gas-phase dissociative electron attachment e⁻ + SiMe3(CF3) → SiMe3 + CF3⁻
functional: ωB97M-V//ωB97X-D3(BJ)
remark: not checked against measurements
thermodynamic threshold energy at 0 K: 2.32 eV

dissociative electron attachment to gas-phase BH2(vinyl) yielding BH2⁻ and neutral C2H3
functional: ωB97M-V//ωB97X-D3(BJ)
remark: not checked against measurements; a ground state's spin is unsure
thermodynamic threshold energy at 0 K: 4.80 eV

O⁻ production by DEA to gas-phase TeOF with TeF as the neutral fragment
functional: ωB97M-V//ωB97X-D3(BJ)
remark: not checked against measurements
thermodynamic threshold energy at 0 K: 2.29 eV

the gas-phase dissociative ionization e⁻ + SiH3Cl → SiH2Cl + H⁺ + 2 e⁻
functional: PBE0-D3(BJ)//ωB97X-D3(BJ)
remark: not checked against measurements
thermodynamic threshold energy at 0 K: 17.32 eV

NbCl4(CO) + Cl⁺ + 2e⁻ channel in the electron ionization of gas-phase NbCl5(CO)
functional: B2GP-PLYP-D3(BJ)//ωB97X-D3(BJ)
remark: not checked against measurements
thermodynamic threshold energy at 0 K: 15.86 eV

the gas-phase dissociative electron attachment e⁻ + SiHClBrI → SiHClI⁻ + Br
functional: r2SCAN-D4//ωB97X-D3(BJ)
remark: not checked against measurements
thermodynamic threshold energy at 0 K: 1.38 eV

gas-phase dissociative ionization e⁻ + dmap → CH2NMe2 + MeCHO⁺ + 2 e⁻, parent molecule: 1-dimethylamino-2-propoxyl radical
functional: CCSD(T)//ωB97X-D3(BJ)
remark: not checked against measurements
thermodynamic threshold energy at 0 K: 10.15 eV

gas-phase EI fragmentation SiF3 + e⁻ → [SiF2]⁺ + F + 2e⁻
functional: CCSD(T)//ωB97X-D3(BJ)
remark: not checked against measurements
thermodynamic threshold energy at 0 K: 15.27 eV

reaction ZnH(SiH3)(g) + e⁻ → ZnH(g) + SiH3⁻(g)
functional: ωB97M-V//ωB97X-D3(BJ)
remark: not checked against measurements
thermodynamic threshold energy at 0 K: 1.53 eV

CdI + I⁺ + 2e⁻ channel in the electron ionization of gas-phase CdI2
functional: ωB97M-V//ωB97X-D3(BJ)
remark: not checked against measurements
thermodynamic threshold energy at 0 K: 13.20 eV

O⁻ + Ge(OH)⁺ ion-pair channel of gas-phase GeO(OH) under electron impact
functional: CCSD(T)//ωB97X-D3(BJ)
remark: not checked against measurements
thermodynamic threshold energy at 0 K: 9.60 eV

gas-phase EI fragmentation InCl3(NH3) + e⁻ → [InCl2(NH3)]⁺ + Cl + 2e⁻
functional: B2GP-PLYP-D3(BJ)//ωB97X-D3(BJ)
remark: not checked against measurements
thermodynamic threshold energy at 0 K: 10.95 eV

the gas-phase dissociative ionization e⁻ + Co(C2H4)2 → Co(C2H4)⁺ + C2H4 + 2 e⁻
functional: PBE0-D3(BJ)//ωB97X-D3(BJ)
remark: not checked against measurements; the double hybrid and the other functionals disagree
thermodynamic threshold energy at 0 K: 7.86 eV

the gas-phase dissociative ionization e⁻ + GaH(OtBu) → GaH + OtBu⁺ (rearranged) + 2 e⁻
functional: B2GP-PLYP-D3(BJ)//ωB97X-D3(BJ)
remark: not checked against measurements
thermodynamic threshold energy at 0 K: 8.37 eV

gas-phase dissociative ionization e⁻ + SnMe(NH2)3 → SnMe(NH2)2⁺ + NH2 + 2 e⁻
functional: r2SCAN-D4//ωB97X-D3(BJ)
remark: not checked against measurements
thermodynamic threshold energy at 0 K: 9.30 eV

gas-phase dissociative electron attachment e⁻ + MgCl(OEt) → MgCl + OEt⁻
functional: ωB97M-V//ωB97X-D3(BJ)
remark: not checked against measurements
thermodynamic threshold energy at 0 K: 2.47 eV